Formula	Symmetry	System	Functional	Remark	Result
tantalum(V) oxide	Cmmm	Zr_Ta center, 1 out of 8	r2SCAN	-	length of lattice vector a 3.866 Å; lattice parameter b 13.14 Å; c 3.882 Å; average distance from the dopant site to its 6 nearest neighbors 2.088 Å; per-atom volume change ΔV/V0 1.598 %
xilingolite (Bi2Pb3S6)	-	Al_Pb center (site 3 of 3), 8.33% Al-doped	r2SCAN	-	length of lattice vector a 13.46 Å; lattice parameter b 4.161 Å; c 20.79 Å; per-atom volume change ΔV/V0 -1.120 %
Ba2CaF6	Immm	-	r2SCAN	-	length of lattice vector a 4.217 Å; lattice parameter b 5.993 Å; c 12.50 Å; ρ_calc 4.508 g cm⁻³; average distance from each atom to its closest neighbor 2.462 Å; shortest interatomic distance d_min 2.380 Å
LaRuSn3	I4mm	In substituting for Sn (6-fold site), 1 in 15	r2SCAN	-	length of lattice vector a 4.761 Å; c 11.11 Å; average distance from the dopant site to its 2 nearest neighbors 2.638 Å; per-atom volume change ΔV/V0 0.088 %
CaV2O6	C2/m	Sn substituting for V, 1 in 6	r2SCAN	doubtful	length of lattice vector a 10.15 Å; per-atom volume change ΔV/V0 2.858 %
LaNi2O4	C2/c	Ba_La center, 1 out of 4	r2SCAN	-	length of lattice vector a 8.361 Å; lattice parameter b 9.635 Å; c 5.872 Å; average distance from the dopant site to its 8 nearest neighbors 2.716 Å; per-atom volume change ΔV/V0 2.965 %
BiMg2N4Sb	Pmn21	-	HSE06	-	length of lattice vector a 7.635 Å; lattice parameter b 5.786 Å; c 5.404 Å; ρ_calc 6.057 g cm⁻³; average distance from each atom to its closest neighbor 2.046 Å; average bond length from Mg to its 4 closest atoms 2.136 Å
rock-salt titanium mononitride	Fm-3m	Pd_Ti center, 3.7% Pd-doped	r2SCAN	-	length of lattice vector a 4.247 Å; per-atom volume change ΔV/V0 1.049 %